Calculated properties

At the r2SCAN+rVV10 level, monoclinic ScGeTe3 (P21/m, No. 11) shows a cell volume per atom of 30 Å³/atom.

At the r2SCAN level, the trigonal BiInTeO6(0001) surface (P-31c, No. 163) (remark: may be polar) shows a surface energy of 1.8 J/m^2.